Calculated properties

- monoclinic Na4B2O5 (C2/c): r²SCAN dNN(B–O) 1.36 Å, dNN(Na–O) 2.31 Å
- orthorhombic AgAlSnS4 (Imma), hole-type charge carriers: HSE06+SOC Seebeck coefficient at 900 K and a carrier concentration of 1e+18 cm⁻³ 792 uV/K, Seebeck coefficient at 900 K and a carrier concentration of 1e+19 cm⁻³ 596 uV/K, Seebeck coefficient at 900 K and a carrier concentration of 1e+20 cm⁻³ 398 uV/K, Seebeck coefficient at 900 K and a carrier concentration of 1e+21 cm⁻³ 204 uV/K
- defect chalcopyrite CdIn2Te4, evaluated at temperature T = 600 K: r2SCAN+rVV10 cutoff frequency for 50% of the phonon heat transport 26 cm⁻¹, cutoff frequency for 90% of the phonon heat transport 49 cm⁻¹
- monoclinic SrVSi2O6 (C2/c), evaluated at temperature T = 600 K: r2SCAN+U frequency at 50% cumulative lattice thermal conductivity for 100 nm grains 106 cm⁻¹, frequency at 90% cumulative lattice thermal conductivity for 100 nm grains 476 cm⁻¹
- orthorhombic SrLaON (Pmma), evaluated at temperature T = 300 K: r²SCAN median free path of the heat carriers 72 nm, median heat-carrier speed 2.7 km/s, median heat-carrier lifetime 24 ps
- diamond-cubic Ge: r²SCAN most intense Raman peak 297 cm⁻¹, mean ε∞ 17.50 [experiment: electronic permittivity 16.2 (diamond)]
- monoclinic IrSiTe (P21/c), hole-type charge carriers: HSE06+SOC max. power factor/τ (Seebeck magnitude ≥ 100 μV/K, T = 300 K) 25 ×10¹⁰ W/(m K² s)
- monoclinic CaHfSi2O7 (C2): r²SCAN V/N 12 Å³/atom
- monoclinic YCo2Sn2 (P21/m), XPS Y 3d signal, reference: yttrium, in space group 194: r²SCAN electron binding energy with the Fermi level taken as zero 156.56 eV, XPS chemical shift 0.76 eV, initial-state shift 0.55 eV, relaxation contribution to the binding energy shift 0.20 eV
- Pb3O4 (Pbam): r²SCAN percent change in lattice parameter a per 1% change in volume 0.62, Δb/b (%) per 1% ΔV/V 0.24, percent expansion of the c axis for 1% volume expansion 0.14
- gamma-CuMoO4 (P-1), evaluated at temperature T = 600 K: r²SCAN median group velocity of heat-carrying phonons along the direction of highest thermal conductivity 2.0 km/s, median lifetime of the phonons responsible for heat conduction along the easiest heat-flow direction 3.5 ps
- BaSr2Hf2O7 (I4/mmm), holes: r2SCAN+SOC maximum power factor divided by relaxation time at 300 K 12 ×10¹⁰ W/(m K² s), maximum power factor divided by relaxation time at 600 K 28 ×10¹⁰ W/(m K² s), maximum power factor divided by relaxation time at 900 K 35 ×10¹⁰ W/(m K² s)
- monoclinic MnN2F4 (C2/m): HSE06 clamped-ion dielectric permittivity ε(∞) 2.30, index of refraction 1.52, optical anisotropy Δn 0.236, reflectance in the transparent region below the gap 0.042, high-frequency polarizability α∞ 7.09 Å³ per formula unit
- triclinic Sb8Se9S3 (P-1), hole-type charge carriers: HSE06 maximum power factor divided by relaxation time at 300 K 10 ×10¹⁰ W/(m K² s), maximum power factor divided by relaxation time at 600 K 18 ×10¹⁰ W/(m K² s), maximum power factor divided by relaxation time at 900 K 22 ×10¹⁰ W/(m K² s)
- triclinic C18H24CdN10O6 (P-1), n-type conduction: HSE06+SOC (remark: The electrons are so heavy that they may hop rather than move in bands, which the calculation assumes) Seebeck coefficient at 600 K and a carrier concentration of 1e+18 cm⁻³ -766 uV/K, Seebeck coefficient at 600 K and a carrier concentration of 1e+19 cm⁻³ -568 uV/K, Seebeck coefficient at 600 K and a carrier concentration of 1e+20 cm⁻³ -369 uV/K, Seebeck coefficient at 600 K and a carrier concentration of 1e+21 cm⁻³ -163 uV/K
- BaCaZnAs2 (Cmc21): r2SCAN+rVV10 and r2SCAN mean longitudinal optical phonon energy 24 meV